{"formula": "short-circuited TiN(111)/Hf0.5Zr0.5O2(001)/TiN(111) capacitor with a polar Pca2_1 film and Ti-terminated electrodes", "case": "8 cation planes thick, ordered alloy, rock-salt TiN strained to fit the film, abrupt single-domain model, polarization counted from cubic fluorite, with 1/2 O removed for each outermost cation at its top interface, polarized toward the top interface", "xc": "TASK on r²SCAN+rVV10 geometries", "remark": "the same calculation in HSE06 missed its lab check; the film became distorted at an interface", "electron Schottky barrier height with polarization pointing away from the interface [eV]": 1.20, "Φn (P pointing toward the interface) [eV]": 0.63}
{"formula": "ferroelectric Pca2_1 Hf0.5Zr0.5O2(001) film sandwiched between W(110) electrodes under short-circuit conditions", "case": "8 cation planes thick, ordered alloy, bcc W strained to fit the film, abrupt single-domain model, polarization counted from cubic fluorite, with Mo in place of all the outermost cations and 1 O added for each outermost cation at its top interface, polarized away from the top interface", "xc": "LDA on r²SCAN+rVV10 geometries", "remark": "the same calculation in HSE06 missed its lab check; sensitive to spin", "electron Schottky barrier height with polarization pointing away from the interface [eV]": 1.86, "Φn (P pointing toward the interface) [eV]": 1.68, "hole SBH at the interface on the tail side of the polarization vector [eV]": 2.16, "p-type Schottky barrier with polarisation pointing towards the interface [eV]": 2.33}
{"formula": "wurtzite Al0.67Sc0.33N(0001) capacitor with short-circuited Mo(110) electrodes", "case": "8 cation planes thick, ordered alloy with zigzag chains of the rarer cation, bcc Mo strained to fit the film, single domain, with Mg in place of all the outermost cations at its top interface, polarized away from the top interface", "xc": "RPBE on r²SCAN+rVV10 geometries", "remark": "the same calculation in HSE06 missed its lab check", "electron Schottky barrier height with polarization pointing away from the interface [eV]": 1.44, "Φn (P pointing toward the interface) [eV]": 1.16, "hole SBH at the interface on the tail side of the polarization vector [eV]": 1.41, "p-type Schottky barrier with polarisation pointing towards the interface [eV]": 1.70}
{"formula": "a shorted capacitor of polar (Pca21) Hf0.5Zr0.5O2 (111) between Pt(111) electrodes", "case": "6 cation planes thick, ordered alloy, fcc Pt strained to fit the film, abrupt single-domain model, polarization counted from cubic fluorite, with 1/2 O removed for each outermost cation at its top interface, polarized away from the top interface", "xc": "HSE06 band edges on the r²SCAN+rVV10 line-up", "remark": "this method missed its lab check", "electron Schottky barrier height with polarization pointing away from the interface [eV]": 2.53, "Φn (P pointing toward the interface) [eV]": 2.75, "hole SBH at the interface on the tail side of the polarization vector [eV]": 3.23, "p-type Schottky barrier with polarisation pointing towards the interface [eV]": 3.00}
{"formula": "ferroelectric Pca2_1 ZrO2(001) film sandwiched between W(110) electrodes under short-circuit conditions", "case": "8 cation planes thick, bcc W strained to fit the film, abrupt single-domain model, polarization counted from cubic fluorite, with 1/2 H added for each outermost cation at its top interface, polarized away from the top interface", "xc": "PBEsol with a finer k-mesh on r²SCAN+rVV10 geometries", "remark": "the same calculation in HSE06 missed its lab check", "electron Schottky barrier height with polarization pointing away from the interface [eV]": 1.31, "Φn (P pointing toward the interface) [eV]": 1.64, "hole SBH at the interface on the tail side of the polarization vector [eV]": 2.54, "p-type Schottky barrier with polarisation pointing towards the interface [eV]": 2.21}
{"formula": "short-circuited TaN(111)/Hf0.5Zr0.5O2(001)/TaN(111) capacitor with a polar Pca2_1 film and Ta-terminated electrodes", "case": "8 cation planes thick, ordered alloy, rock-salt TaN strained to fit the film, abrupt single-domain model, polarization counted from cubic fluorite, with 1/2 O removed for each outermost cation at its top interface, polarized away from the top interface", "xc": "HSE06 band edges on the r²SCAN+rVV10 line-up", "remark": "this method missed its lab check; an electrode reconstructed", "electron Schottky barrier height with polarization pointing away from the interface [eV]": 1.70, "Φn (P pointing toward the interface) [eV]": 2.26, "hole SBH at the interface on the tail side of the polarization vector [eV]": 4.08, "p-type Schottky barrier with polarisation pointing towards the interface [eV]": 3.52}